Relaxed structures from a DFT study of Ar at the Σ19 (116)[1-10] symmetric tilt grain boundary in bcc Mo

They can include metastable forms and reference structures, such as a clean host or a free molecule. Learned potentials proposed many of the starting structures, and made any amorphous part.

A slab (ArMo108), relaxed in r2SCAN with the first 14 atoms held:
109
Lattice="4.4559 6.867 0 -4.4559 6.867 0 0 0 39.98" pbc="T T F"
Mo -1.113 6.954 18.646
Mo 3.343 6.954 18.646
Mo 1.115 4.88 19.193
Mo 1.115 11.747 19.193
Mo -1.113 2.616 19.312
Mo -1.113 9.483 19.312
Mo 1.115 2.745 20.704
Mo -1.113 4.949 20.741
Mo 1.115 9.612 20.704
Mo -1.113 11.816 20.741
Mo -3.341 7.062 21.288
Mo 1.115 7.062 21.288
Mo -1.113 2.389 22.086
Mo -1.113 9.256 22.086
Mo -1.113 4.171 6.501
Mo -1.113 11.037 6.501
Mo 1.115 1.926 7
Mo 1.115 8.793 7
Mo -1.113 6.516 7.424
Mo 3.343 6.516 7.424
Mo 1.115 4.426 7.796
Mo 1.115 11.293 7.796
Mo -1.113 2.308 8.276
Mo -1.113 9.175 8.276
Mo -3.341 6.995 8.816
Mo 1.115 6.995 8.816
Mo -1.113 4.836 9.397
Mo -1.113 11.703 9.397
Mo 1.115 2.668 9.897
Mo 1.115 9.535 9.897
Mo -1.113 7.356 10.406
Mo 3.343 7.356 10.406
Mo -3.341 5.184 10.885
Mo 1.115 5.184 10.885
Mo -1.113 3.006 11.396
Mo -1.113 9.873 11.396
Mo -3.341 7.705 11.908
Mo 1.115 7.705 11.908
Mo -1.113 5.544 12.44
Mo 3.343 5.544 12.44
Mo 1.115 3.383 12.954
Mo 1.115 10.25 12.954
Mo -1.113 8.071 13.436
Mo 3.343 8.072 13.436
Mo -3.341 5.914 13.975
Mo 1.115 5.913 13.975
Mo -1.113 3.74 14.47
Mo -1.113 10.607 14.47
Mo -3.341 8.428 14.959
Mo 1.115 8.428 14.959
Mo -1.113 6.263 15.511
Mo 3.343 6.263 15.511
Mo 1.115 4.109 16.023
Mo 1.115 10.976 16.023
Mo -1.113 1.898 16.448
Mo -1.113 8.765 16.448
Mo -3.341 6.626 17.087
Mo 1.115 6.626 17.088
Mo -1.113 4.5 17.547
Mo -1.113 11.367 17.547
Mo 1.115 2.258 17.934
Mo 1.115 9.125 17.934
Mo 1.115 4.636 22.432
Mo 1.115 11.503 22.432
Mo -1.113 6.748 22.876
Mo 3.343 6.748 22.875
Mo 1.115 2.021 23.544
Mo 1.115 8.888 23.544
Mo -1.113 4.237 23.96
Mo -1.113 11.104 23.96
Mo -3.341 6.386 24.46
Mo 1.115 6.386 24.46
Mo -1.113 8.546 25.034
Mo 3.343 8.546 25.034
Mo 1.115 3.864 25.512
Mo 1.115 10.731 25.512
Mo -1.113 6.036 26.004
Mo 3.343 6.036 26.004
Mo -3.34 8.193 26.546
Mo 1.115 8.193 26.546
Mo -1.113 3.506 27.028
Mo -1.113 10.373 27.028
Mo -3.34 5.667 27.539
Mo 1.115 5.667 27.539
Mo -1.112 7.827 28.077
Mo 3.343 7.827 28.076
Mo 1.116 3.128 28.585
Mo 1.115 9.995 28.585
Mo -1.112 5.307 29.096
Mo 3.343 5.307 29.096
Mo -3.339 7.479 29.576
Mo 1.114 7.479 29.576
Mo -1.112 2.789 30.083
Mo -1.112 9.657 30.085
Mo 1.115 4.958 30.584
Mo 1.116 11.825 30.584
Mo -1.112 7.118 31.171
Mo 3.343 7.116 31.163
Mo 1.117 2.429 31.708
Mo 1.114 9.296 31.708
Mo -1.112 4.547 32.181
Mo -1.112 11.413 32.186
Mo -3.343 6.634 32.555
Mo 1.118 6.634 32.555
Mo -1.112 2.055 32.981
Mo -1.112 8.933 32.999
Mo 1.11 4.292 33.48
Mo 1.121 11.159 33.48
Ar -1.098 8.195 36.023

A slab (ArMo107), relaxed in r2SCAN with the first 14 atoms held:
108
Lattice="4.4559 6.867 0 -4.4559 6.867 0 0 0 39.98" pbc="T T F"
Mo -1.113 6.954 18.646
Mo 3.343 6.954 18.646
Mo 1.115 4.88 19.193
Mo 1.115 11.747 19.193
Mo -1.113 2.616 19.312
Mo -1.113 9.483 19.312
Mo 1.115 2.745 20.704
Mo -1.113 4.949 20.741
Mo 1.115 9.612 20.704
Mo -1.113 11.816 20.741
Mo -3.341 7.062 21.288
Mo 1.115 7.062 21.288
Mo -1.113 2.389 22.086
Mo -1.113 9.256 22.086
Mo -1.113 4.17 6.501
Mo -1.113 11.037 6.501
Mo 1.115 1.926 6.999
Mo 1.115 8.793 6.999
Mo -1.113 6.516 7.424
Mo 3.343 6.516 7.424
Mo 1.115 4.426 7.796
Mo 1.115 11.293 7.796
Mo -1.113 2.308 8.276
Mo -1.113 9.175 8.276
Mo -3.341 6.995 8.816
Mo 1.115 6.995 8.816
Mo -1.113 4.836 9.397
Mo -1.113 11.703 9.397
Mo 1.115 2.668 9.897
Mo 1.115 9.535 9.897
Mo -1.113 7.356 10.406
Mo 3.343 7.356 10.406
Mo -3.341 5.184 10.884
Mo 1.115 5.184 10.884
Mo -1.113 3.006 11.396
Mo -1.113 9.873 11.396
Mo -3.341 7.705 11.908
Mo 1.115 7.705 11.908
Mo -1.113 5.544 12.44
Mo 3.343 5.544 12.44
Mo 1.115 3.383 12.954
Mo 1.115 10.25 12.954
Mo -1.113 8.071 13.436
Mo 3.343 8.071 13.436
Mo -3.341 5.913 13.975
Mo 1.115 5.913 13.975
Mo -1.113 3.74 14.47
Mo -1.113 10.607 14.47
Mo -3.341 8.428 14.959
Mo 1.115 8.428 14.959
Mo -1.113 6.263 15.511
Mo 3.343 6.263 15.511
Mo 1.115 4.109 16.023
Mo 1.115 10.976 16.023
Mo -1.113 1.898 16.448
Mo -1.113 8.765 16.449
Mo -3.341 6.626 17.088
Mo 1.115 6.626 17.088
Mo -1.113 4.5 17.547
Mo -1.113 11.367 17.548
Mo 1.115 2.258 17.933
Mo 1.115 9.125 17.933
Mo 1.115 4.638 22.429
Mo 1.115 11.505 22.429
Mo -1.113 6.747 22.879
Mo 3.343 6.747 22.876
Mo 1.115 2.019 23.544
Mo 1.115 8.886 23.544
Mo -1.113 4.234 23.963
Mo -1.113 11.1 23.962
Mo -3.342 6.385 24.459
Mo 1.116 6.385 24.459
Mo -1.113 8.546 25.033
Mo 3.343 8.546 25.038
Mo 1.114 3.864 25.506
Mo 1.116 10.73 25.506
Mo -1.113 6.035 26.009
Mo 3.343 6.036 26.003
Mo -3.34 8.194 26.541
Mo 1.114 8.194 26.541
Mo -1.113 3.499 27.036
Mo -1.113 10.366 27.04
Mo -3.338 5.67 27.537
Mo 1.112 5.67 27.538
Mo -1.113 7.821 28.072
Mo 3.342 7.823 28.08
Mo 1.122 3.126 28.568
Mo 1.107 9.993 28.569
Mo -1.113 5.306 29.098
Mo 3.343 5.296 29.084
Mo -3.34 7.478 29.57
Mo 1.115 7.479 29.57
Mo -1.115 2.791 30.107
Mo -1.112 9.628 30.133
Mo 1.114 4.956 30.576
Mo 1.115 11.821 30.576
Mo -1.114 7.085 31.162
Mo 3.343 7.089 31.157
Mo 1.106 2.432 31.67
Mo 1.125 9.297 31.677
Mo -1.11 11.42 32.13
Mo -1.115 4.54 32.192
Mo -3.367 6.626 32.533
Mo 1.137 6.628 32.527
Mo -1.101 2.056 32.973
Mo 1.148 4.238 33.426
Mo 1.07 11.109 33.444
Ar 0.829 10.588 36.276

A slab (ArMo107), relaxed in r2SCAN with the first 14 atoms held:
108
Lattice="4.4559 6.867 0 -4.4559 6.867 0 0 0 39.98" pbc="T T F"
Mo -1.113 6.954 18.646
Mo 3.343 6.954 18.646
Mo 1.115 4.88 19.193
Mo 1.115 11.747 19.193
Mo -1.113 2.616 19.312
Mo -1.113 9.483 19.312
Mo 1.115 2.745 20.704
Mo -1.113 4.949 20.741
Mo 1.115 9.612 20.704
Mo -1.113 11.816 20.741
Mo -3.341 7.062 21.288
Mo 1.115 7.062 21.288
Mo -1.113 2.389 22.086
Mo -1.113 9.256 22.086
Ar 3.309 6.639 3.99
Mo -1.114 3.929 6.531
Mo -1.113 10.678 6.53
Mo 1.198 2.151 6.938
Mo 1.029 9.019 6.937
Mo -1.113 6.508 7.452
Mo 1.129 4.448 7.852
Mo 1.1 11.316 7.852
Mo -1.113 2.312 8.353
Mo -1.114 9.115 8.366
Mo -3.327 6.996 8.862
Mo 1.101 6.995 8.863
Mo -1.113 11.712 9.31
Mo -1.113 4.824 9.367
Mo 1.11 2.663 9.898
Mo 1.119 9.53 9.898
Mo -1.113 7.337 10.411
Mo 3.343 7.346 10.362
Mo -3.343 5.194 10.897
Mo 1.117 5.194 10.897
Mo -1.113 3.012 11.419
Mo -1.113 9.882 11.404
Mo -3.348 7.711 11.926
Mo 1.122 7.71 11.926
Mo -1.113 5.552 12.422
Mo 3.343 5.554 12.424
Mo 1.117 3.392 12.951
Mo 1.113 10.259 12.951
Mo -1.113 8.07 13.438
Mo 3.343 8.075 13.432
Mo -3.346 5.919 13.982
Mo 1.121 5.919 13.982
Mo -1.113 3.743 14.474
Mo -1.113 10.607 14.469
Mo -3.341 8.433 14.965
Mo 1.115 8.433 14.965
Mo -1.113 6.267 15.503
Mo 3.343 6.264 15.508
Mo 1.115 4.11 16.025
Mo 1.115 10.977 16.025
Mo -1.113 1.899 16.445
Mo -1.113 8.768 16.446
Mo -3.34 6.627 17.091
Mo 1.115 6.627 17.091
Mo -1.113 4.5 17.55
Mo -1.113 11.368 17.546
Mo 1.115 2.261 17.936
Mo 1.116 9.128 17.936
Mo 1.115 4.636 22.432
Mo 1.115 11.503 22.432
Mo -1.113 6.748 22.875
Mo 3.343 6.748 22.876
Mo 1.115 2.021 23.544
Mo 1.115 8.888 23.544
Mo -1.113 4.237 23.96
Mo -1.113 11.104 23.96
Mo -3.341 6.386 24.46
Mo 1.115 6.386 24.46
Mo -1.113 8.546 25.034
Mo 3.343 8.546 25.033
Mo 1.115 3.864 25.512
Mo 1.115 10.731 25.512
Mo -1.113 6.036 26.004
Mo 3.343 6.035 26.004
Mo -3.341 8.193 26.545
Mo 1.115 8.194 26.545
Mo -1.113 3.506 27.028
Mo -1.113 10.373 27.029
Mo -3.341 5.667 27.539
Mo 1.115 5.667 27.539
Mo -1.113 7.827 28.076
Mo 3.343 7.827 28.076
Mo 1.115 3.128 28.585
Mo 1.115 9.995 28.585
Mo -1.113 5.307 29.096
Mo 3.343 5.307 29.096
Mo -3.341 7.478 29.575
Mo 1.115 7.478 29.575
Mo -1.113 2.79 30.085
Mo -1.113 9.657 30.085
Mo 1.115 4.958 30.584
Mo 1.115 11.825 30.584
Mo -1.113 7.117 31.167
Mo 3.343 7.117 31.166
Mo 1.115 2.429 31.706
Mo 1.115 9.296 31.706
Mo -1.113 4.549 32.185
Mo -1.113 11.416 32.185
Mo -3.341 6.638 32.557
Mo 1.115 6.638 32.557
Mo -1.113 2.054 32.983
Mo -1.113 8.921 32.983
Mo 1.115 4.292 33.48
Mo 1.115 11.159 33.48

A slab (ArMo107), relaxed in r2SCAN with the first 14 atoms held:
108
Lattice="4.4559 6.867 0 -4.4559 6.867 0 0 0 39.98" pbc="T T F"
Mo -1.113 6.954 18.646
Mo 3.343 6.954 18.646
Mo 1.115 4.88 19.193
Mo 1.115 11.747 19.193
Mo -1.113 2.616 19.312
Mo -1.113 9.483 19.312
Mo 1.115 2.745 20.704
Mo -1.113 4.949 20.741
Mo 1.115 9.612 20.704
Mo -1.113 11.816 20.741
Mo -3.341 7.062 21.288
Mo 1.115 7.062 21.288
Mo -1.113 2.389 22.086
Mo -1.113 9.256 22.086
Mo -1.113 3.928 6.53
Mo -1.113 10.677 6.531
Mo 1.197 2.151 6.938
Mo 1.033 9.018 6.938
Mo -1.113 6.508 7.454
Mo 1.13 4.447 7.852
Mo 1.101 11.314 7.852
Mo -1.113 2.312 8.353
Mo -1.113 9.115 8.365
Mo -3.327 6.995 8.862
Mo 1.101 6.995 8.862
Mo -1.113 11.711 9.31
Mo -1.113 4.824 9.367
Mo 1.111 2.661 9.899
Mo 1.119 9.528 9.899
Mo -1.113 7.336 10.411
Mo 3.343 7.345 10.363
Mo -3.343 5.193 10.897
Mo 1.118 5.193 10.897
Mo -1.113 3.012 11.42
Mo -1.113 9.882 11.404
Mo -3.348 7.71 11.926
Mo 1.122 7.71 11.926
Mo -1.113 5.551 12.422
Mo 3.343 5.553 12.424
Mo 1.117 3.392 12.951
Mo 1.113 10.259 12.951
Mo -1.113 8.07 13.438
Mo 3.343 8.075 13.432
Mo -3.346 5.918 13.982
Mo 1.12 5.918 13.982
Mo -1.113 3.743 14.474
Mo -1.113 10.607 14.469
Mo -3.341 8.433 14.965
Mo 1.115 8.433 14.965
Mo -1.113 6.266 15.503
Mo 3.343 6.264 15.508
Mo 1.115 4.11 16.025
Mo 1.115 10.977 16.025
Mo -1.113 1.899 16.445
Mo -1.113 8.768 16.446
Mo -3.34 6.627 17.091
Mo 1.115 6.627 17.091
Mo -1.113 4.5 17.55
Mo -1.113 11.368 17.546
Mo 1.115 2.261 17.935
Mo 1.115 9.128 17.935
Mo 1.115 4.637 22.431
Mo 1.115 11.503 22.431
Mo -1.113 6.749 22.875
Mo 3.343 6.749 22.875
Mo 1.116 2.022 23.544
Mo 1.115 8.889 23.544
Mo -1.113 4.238 23.96
Mo -1.113 11.105 23.96
Mo -3.341 6.387 24.46
Mo 1.115 6.387 24.46
Mo -1.113 8.546 25.034
Mo 3.343 8.546 25.034
Mo 1.115 3.865 25.512
Mo 1.115 10.732 25.512
Mo -1.113 6.036 26.003
Mo 3.343 6.036 26.004
Mo -3.341 8.194 26.546
Mo 1.115 8.194 26.546
Mo -1.113 3.507 27.028
Mo -1.113 10.373 27.028
Mo -3.341 5.668 27.539
Mo 1.115 5.668 27.539
Mo -1.113 7.828 28.076
Mo 3.343 7.828 28.077
Mo 1.115 3.129 28.585
Mo 1.115 9.996 28.585
Mo -1.113 5.308 29.096
Mo 3.343 5.309 29.096
Mo -3.342 7.48 29.576
Mo 1.116 7.48 29.576
Mo -1.113 2.791 30.085
Mo -1.113 9.658 30.083
Mo 1.115 4.959 30.584
Mo 1.115 11.826 30.584
Mo -1.113 7.118 31.163
Mo 3.343 7.12 31.172
Mo 1.114 2.43 31.708
Mo 1.117 9.297 31.708
Mo -1.113 4.548 32.186
Mo -1.113 11.416 32.182
Mo -3.337 6.635 32.555
Mo 1.112 6.635 32.555
Mo -1.112 2.066 32.999
Mo -1.113 8.923 32.981
Mo 1.121 4.294 33.481
Mo 1.11 11.161 33.481
Ar 3.343 8.156 36.01

A slab (Mo108), relaxed in r2SCAN with the first 14 atoms held:
108
Lattice="4.4559 6.867 0 -4.4559 6.867 0 0 0 39.98" pbc="T T F"
Mo -1.113 6.954 18.646
Mo 3.343 6.954 18.646
Mo 1.115 4.88 19.193
Mo 1.115 11.747 19.193
Mo -1.113 2.616 19.312
Mo -1.113 9.483 19.312
Mo 1.115 2.745 20.704
Mo -1.113 4.949 20.741
Mo 1.115 9.612 20.704
Mo -1.113 11.816 20.741
Mo -3.341 7.062 21.288
Mo 1.115 7.062 21.288
Mo -1.113 2.389 22.086
Mo -1.113 9.256 22.086
Mo -1.113 3.941 6.531
Mo -1.113 10.688 6.531
Mo 1.198 2.16 6.939
Mo 1.032 9.027 6.939
Mo -1.113 6.518 7.453
Mo 1.129 4.458 7.852
Mo 1.101 11.325 7.852
Mo -1.113 2.321 8.352
Mo -1.113 9.125 8.366
Mo -3.327 7.004 8.863
Mo 1.101 7.004 8.863
Mo -1.113 11.719 9.311
Mo -1.113 4.832 9.368
Mo 1.11 2.67 9.899
Mo 1.12 9.537 9.899
Mo -1.113 7.344 10.411
Mo 3.343 7.354 10.363
Mo -3.343 5.201 10.897
Mo 1.118 5.201 10.897
Mo -1.113 3.019 11.42
Mo -1.113 9.889 11.404
Mo -3.348 7.717 11.926
Mo 1.122 7.718 11.926
Mo -1.113 5.558 12.422
Mo 3.343 5.56 12.425
Mo 1.117 3.398 12.952
Mo 1.113 10.265 12.952
Mo -1.113 8.076 13.439
Mo 3.343 8.081 13.432
Mo -3.346 5.924 13.982
Mo 1.12 5.924 13.982
Mo -1.113 3.748 14.474
Mo -1.113 10.612 14.469
Mo -3.341 8.438 14.966
Mo 1.115 8.438 14.966
Mo -1.113 6.27 15.503
Mo 3.343 6.269 15.508
Mo 1.115 4.114 16.025
Mo 1.115 10.98 16.025
Mo -1.113 1.902 16.445
Mo -1.113 8.771 16.446
Mo -3.341 6.63 17.092
Mo 1.115 6.63 17.092
Mo -1.113 11.37 17.546
Mo -1.113 4.501 17.551
Mo 1.114 2.262 17.936
Mo 1.116 9.129 17.936
Mo 1.115 4.636 22.433
Mo 1.115 11.503 22.433
Mo -1.113 6.747 22.873
Mo 3.343 6.748 22.875
Mo 1.115 2.021 23.546
Mo 1.115 8.888 23.546
Mo -1.113 4.237 23.963
Mo -1.113 11.105 23.956
Mo -3.341 6.387 24.461
Mo 1.115 6.387 24.461
Mo -1.113 8.545 25.031
Mo 3.343 8.547 25.03
Mo 1.114 3.863 25.514
Mo 1.116 10.73 25.514
Mo -1.113 6.033 26.001
Mo 3.343 6.035 26.003
Mo -3.34 8.192 26.552
Mo 1.114 8.192 26.552
Mo -1.113 3.504 27.04
Mo -1.113 10.376 27.018
Mo -3.341 5.667 27.542
Mo 1.115 5.667 27.542
Mo -1.113 7.833 28.072
Mo 3.343 7.829 28.061
Mo 1.111 3.129 28.585
Mo 1.118 9.996 28.585
Mo -1.113 5.302 29.099
Mo 3.343 5.294 29.093
Mo -3.334 7.477 29.592
Mo 1.108 7.477 29.592
Mo -1.113 2.785 30.108
Mo -1.113 9.661 30.058
Mo 1.114 4.95 30.589
Mo 1.116 11.817 30.589
Mo 3.343 7.125 31.109
Mo -1.113 7.13 31.165
Mo 1.128 2.424 31.699
Mo 1.102 9.291 31.699
Mo -1.113 4.588 32.197
Mo -1.113 11.423 32.204
Mo -3.378 6.67 32.64
Mo 1.151 6.669 32.64
Mo -1.113 8.872 32.978
Mo -1.113 1.943 33.062
Mo 1.046 4.313 33.506
Mo 1.183 11.18 33.506
Mo 3.343 6.428 33.972
